{"compound": "2H-WSe2", "space_group": "P63/mmc", "system": "Ge on Se's site", "method": "HSE06", "Ge–W nearest-neighbour bond length for charge 0 [angstrom]": 2.46, "Ge off-site displacement, q = 0 [angstrom]": 0.23}